Calculated properties

AM05 run on RhIn2 (space group #225) finished: ΔH_f = -0.28 eV per atom
DFT-r2SCAN run on Sn2Se3 (space group R-3) finished: ΔH_f = -0.37 eV per atom
DFT-HSE06 run on In8Al2As8BiSb (space group #6) (remark: doubtful: it includes the strain energy of another functional's geometry) finished: ΔH_f = -0.34 eV per atom
DFT-r2SCAN run on Sc4Fe3Pd (space group #65) finished: ΔH_f = -0.20 eV per atom
vdW-DF2 run on SrCa3Ir2Ag2N2 (space group #69) finished: ΔH_f = -0.84 eV per atom
DFT-HSE06 run on ScNb2Al4 (space group #139) (remark: doubtful: it includes the strain energy of another functional's geometry) finished: ΔH_f = -0.48 eV per atom
PET-MAD-S 1.6 (machine-learned potential) run on Cd2SnS2Te (space group #156) finished: ΔH_f = -0.51 eV per atom
WC run on RbLi3In4H4 (space group #6) (remark: doubtful: it includes the strain energy of another functional's geometry) finished: ΔH_f = -0.12 eV per atom
DFT (LDA) run on C10H6As4O4 (space group #69) (remark: doubtful: it includes the strain energy of another functional's geometry) finished: ΔH_f = -0.17 eV per atom
DFT-PBEsol run on HfSiC2 (space group #26) finished: ΔH_f = -0.16 eV per atom
PBE+U run on Na4Mn3ZnF12 (space group Im-3m) finished: ΔH_f = -2.84 eV per atom
DFT-HSE06 run on Sr2NiO3F (space group #129) finished: ΔH_f = -2.47 eV per atom
DFT-r2SCAN run on Li2Ta2SeTe3 (space group #156) finished: ΔH_f = -0.76 eV per atom
DFT-PBEsol run on Cu2HgPbS2Se2 (space group #42) finished: ΔH_f = -0.20 eV per atom
DFT-HSE06 run on Mg2SnS4 (space group #164) (remark: doubtful: it includes the strain energy of another functional's geometry) finished: ΔH_f = -1.05 eV per atom
DFT-HSE06 run on Ge3SiC4 (space group #6) (remark: doubtful: it includes the strain energy of another functional's geometry) finished: ΔH_f = 0.88 eV per atom
r²SCAN+D3(BJ) run on TiAsSe4 (space group #10) finished: ΔH_f = -0.64 eV per atom
optB88-vdW run on La2CoAuC (space group #123) finished: ΔH_f = -0.56 eV per atom
DFT-r2SCAN run on K3LuH2F4 (space group C2/m) finished: ΔH_f = -2.51 eV per atom
SOGGA11 run on Pd9Ni2Te (space group #123) (remark: doubtful: it includes the strain energy of another functional's geometry) finished: ΔH_f = -0.08 eV per atom
DFT (LDA) run on Pt10PbSi (space group #47) (remark: doubtful: it includes the strain energy of another functional's geometry) finished: ΔH_f = -0.10 eV per atom
DFT-r2SCAN run on V2Ni (space group #140) finished: ΔH_f = -0.06 eV per atom
GAM run on InSbS2 (space group P4/mmm) finished: ΔH_f = 0.03 eV per atom
PET-OMat-S (machine-learned potential) run on TaTiCo3Cu (space group #160) finished: ΔH_f = -0.17 eV per atom